First-principles data

ωB97X-D3(BJ) predicts that the reactant complex of the gas-phase silylation Hf(N(CH3)2)4 + SiH2Cl2 → Hf(N(CH3)2)3(SiHCl2) + HN(CH3)2 (singlet) has a hydrogen–nitrogen distance for the bond that the reaction forms of 2.43 Å and a MBO(H–N) for the bond formed during the reaction of 0.00. ωB97X-D3(BJ) predicts that the product complex of the gas-phase protolysis Sn(N(CH₃)₂)4 + HCl → Sn(N(CH₃)₂)3Cl + HN(CH₃)₂ (multiplicity = 1) has a hydrogen–nitrogen distance for the bond that the reaction forms of 1.01 Å and a MBO(H–N) for the bond formed during the reaction of 0.95.